DFT results

V2CoB5 in Cmcm | DFT (PBE) | net magnetization: 0.00 μB/atom
BaMgAsF in P4/nmm, start: HSE06 | derived from G0W0@HSE06 | one-shot GW bandgap correction ΔE_g on top of HSE06: 0.82 eV
WICl2 in Amm2 | hybrid DFT (HSE06) | maximum local magnetic moment: 1.40 μB | J_s: 0.00 T | ferromagnetic stabilization energy relative to the lowest competing magnetic order: -94 meV per magnetic atom
tetragonal Cs4 Pb9 in No. 107 | DFT (PBE) | calculated minimum direct band gap: 1.04 eV
TaNbC2 in I41/amd | DFT (r2SCAN) | theoretical density: 11.06 g/cm3 | formation energy with respect to competing phases: 22 meV/atom | crystal binding energy relative to isolated atoms: 8.07 eV/atom | electronic DOS g(E_F): 0.32 per eV per atom
hexagonal Na2 Nb3 Tc3 Te6 in No. 174 | hybrid DFT (HSE06) | calculated minimum direct band gap: 0.91 eV | bandgap calculated with spin–orbit coupling (SOC): 0.73 eV
MnCoSb2 in P-3m1, transition: Curie | r2SCAN linear response, Monte Carlo | Curie temperature from linear-response exchange parameters: 623 K
tetragonal BF3 (boron trifluoride) in No. 92 | r2SCAN+D4 | formation energy with respect to competing phases: -552 meV/atom
LaPdZn4Ga2 in P4/mmm | DFT (r2SCAN) | theoretical density: 7.21 g/cm3 | crystal binding energy relative to isolated atoms: 2.89 eV/atom | electronic DOS g(E_F): 0.40 per eV per atom
LiMnO2 in Cm | r2SCAN+U+rVV10 | theoretical density: 3.93 g/cm3 [lab value: LiMnO2 (orthorhombic, Pmmn): density = 4.2 g/cm³]
orthorhombic Se4 Sn1 Sr3 in No. 36 | DD-RSH-CAM with spin-orbit coupling | calculated band-gap energy: 1.29 eV
monoclinic B2 Ba1 O6 Zr1 in No. 4 | hybrid DFT (HSE06) | calculated band-gap energy: 5.15 eV
orthorhombic Lu2TeO6 (lutetium tellurate) in No. 19 | DFT (r2SCAN) | average volume per atom: 12.6 Å³ per atom
hexagonal K2 P6 Sr1 in No. 187 | LAK | net magnetization: 0.00 μB/atom
Cu2Cr4Te3Se3 in P31m | r2SCAN+rVV10 | theoretical density: 6.62 g/cm3 | formation energy with respect to competing phases: 144 meV/atom | crystal binding energy relative to isolated atoms: 3.64 eV/atom | electronic DOS g(E_F): 0.32 per eV per atom
ScNi2B2 in C2/c | DFT (r2SCAN) | elastic shear modulus: 66 GPa | elastic modulus (E): 177 GPa